First-principles data

| crystal | space group | system | method | remark | result |
|---|---|---|---|---|---|
| Ge4Se3S | P-1 | B on S's site, an ordered alloy, with the pure elements as reservoirs | HSE06 hybrid DFT | not checked against measurements | defect formation energy of the +3 charge state for EF at the valence band edge 3.23 eV |
| Bi3SbTe6 | R-3m | interstitial copper (Cu_i), an ordered alloy, in the growth that favours it most, with chemical potentials relative to the elements of 0 eV for Cu | r²SCAN+rVV10 with HSE06 band edges + a hydrogenic model with r²SCAN's band mass | a lower state may be missing; not checked against measurements | defect formation energy of the 0 charge state for EF at the valence band edge 0.87 eV |
| rhombohedral BaTiO3 | R3m | Zr on Ba's site, in the growth that favours it most, with chemical potentials relative to the elements of -2.19 eV for Zr and -2.21 eV for Ba | r²SCAN with HSE06 band edges | not checked against measurements | defect formation energy of the +2 charge state for EF at the valence band edge -5.08 eV; defect formation energy with EF halfway between the VBM and CBM -1.12 eV |
| rhombohedral perovskite AlLaO3 | - | oxygen-site boron (BO), in the growth that favours it most, with chemical potentials relative to the elements of -0.6 eV for B and -5.63 eV for O | r²SCAN with HSE06 band edges | not checked against measurements | defect formation energy of the +4 charge state for EF at the valence band edge -7.88 eV; defect formation energy of the +3 charge state for EF at the valence band edge -5.37 eV; defect formation energy of the +2 charge state for EF at the valence band edge -2.04 eV; defect formation energy of the +1 charge state for EF at the valence band edge 1.66 eV; defect formation energy of the 0 charge state for EF at the valence band edge 5.36 eV; defect formation energy of the -1 charge state for EF at the valence band edge 8.94 eV |